We ran DFT-HSE06 on an O vacancy with added F near the interface of orthorhombic HfO₂(100) on amorphous SiO₂ (0.3 Å into the orthorhombic HfO2 from interface 1) (remark: one site in one model; not checked against measurements) and found that its binding energy (positive if bound) relative to interstitial F 6.0 Å into the amorphous SiO2 (Fermi level at the VBM of orthorhombic HfO2) is 3.34 eV, its binding energy (positive if bound) relative to interstitial F 6.0 Å into the amorphous SiO2 (Fermi level at mid-gap of orthorhombic HfO2) is 3.34 eV and its binding energy (positive if bound) relative to interstitial F 6.0 Å into the amorphous SiO2 (Fermi level at the CBM of orthorhombic HfO2) is -3.06 eV.